DFT results

PBEsol gives MnVO<sub>3</sub>F<sub>3</sub> in P1, triclinic a heat of formation of -2.28 eV per atom.